We ran GGA-PBE on a sheet of NbCrSe4 in P2/m (1 layer) and found that its mean density of states in a window of roughly ±0.2 eV centred on EF is 0.343 states/eV per atom, its spin polarization P close to the Fermi level is 7.00 % and its maximum spin magnetic moment on a single atom is 2.947 μB. We ran r²SCAN on a (001)-oriented surface of CrB-type calcium monosilicide in Cmcm (3.9 Å film) and found that its mean density of states in a window of roughly ±0.2 eV centred on EF is 1.146 states/eV per atom. We ran GGA-PBE on a (311)-oriented surface of fcc copper (10.8 Å film) and found that its mean density of states in a window of roughly ±0.2 eV centred on EF is 0.266 states/eV per atom. When a (001)-oriented surface of palladium diselenide (PdSe2) in Pa-3 (9.4 Å film) is calculated with GGA-PBE, the mean density of states in a window of roughly ±0.2 eV centred on EF is 0.414 states/eV per atom. When a (010)-oriented surface of IrTiO4 in Cmmm (9.7 Å film) is calculated with RPBE, the mean density of states in a window of roughly ±0.2 eV centred on EF is 0.476 states/eV per atom. When Si3CSn2 in Imm2 is calculated with GGA-PBEsol, the mean density of states in a window of roughly ±0.2 eV centred on EF is 0.136 states/eV per atom. We ran PBE+SOC on the (11-20) surface of WC-type NbN in P-6m2 (7.3 Å film) and found that its mean density of states in a window of roughly ±0.2 eV centred on EF is 0.556 states/eV per atom. We ran vdW-DF-cx on a sheet of NbSSe in R3m (2 layers) and found that its mean density of states in a window of roughly ±0.2 eV centred on EF is 0.900 states/eV per atom. We ran optB88-vdW on Li2AgSn in Fm-3m and found that its mean density of states in a window of roughly ±0.2 eV centred on EF is 0.306 states/eV per atom and its average vF is 10.30 10⁵ m/s. We ran DFT-LDA on a (001) film of Cu6Ni (about 8 Å thick ({311} on the underlying cubic axes), with Ru for the outermost Cu) and found that its mean density of states in a window of roughly ±0.2 eV centred on EF is 1.483 states/eV per atom, its spin polarization P close to the Fermi level is -6.26 % and its maximum spin magnetic moment on a single atom is 0.142 μB. When AuLa in Pm-3m is calculated with GGA-PBEsol, the mean density of states in a window of roughly ±0.2 eV centred on EF is 0.912 states/eV per atom and the average vF is 5.798 10⁵ m/s. We ran GGA-PBEsol on a (001) film of iridium(IV) oxide (IrO2) (about 10 Å thick, with Sn for the outermost Ir) and found that its mean density of states in a window of roughly ±0.2 eV centred on EF is 0.491 states/eV per atom. When a (100)-oriented surface of IrNiSi2 in Pmn2_1 (6.9 Å film) is calculated with r²SCAN, the mean density of states in a window of roughly ±0.2 eV centred on EF is 0.484 states/eV per atom. When a (10-10)-oriented surface of CrPdSb2 in P-3m1 (7.1 Å film) is calculated with GGA-PBEsol, the mean density of states in a window of roughly ±0.2 eV centred on EF is 0.554 states/eV per atom, the spin polarization P close to the Fermi level is 34.23 % and the maximum spin magnetic moment on a single atom is 3.023 μB. When a (10-10)-oriented surface of NiAs-type CuSn (10.7 Å film) is calculated with GGA-PBEsol (remark: doubtful), the mean density of states in a window of roughly ±0.2 eV centred on EF is 0.419 states/eV per atom. When a (100) film of cobalt monoaluminide (CoAl) (about 8 Å thick (on the ordered crystal's own axes), with Si for the outermost Al) is calculated with WC, the mean density of states in a window of roughly ±0.2 eV centred on EF is 0.931 states/eV per atom, the spin polarization P close to the Fermi level is -26.76 % and the maximum spin magnetic moment on a single atom is 1.159 μB.